Computed values

Compound & Space group & Case & Functional & Remark & Average electron effective mass [m0] \\
\hline
Lu$_{2}$CrAlO$_{6}$ & #123 & - & DFT-PBEsol & not the ground state & 0.46 \\
MoSeTe & #8 & -1% biaxial strain in the (100) plane & rev-vdW-DF2 & doubtful & 0.52 \\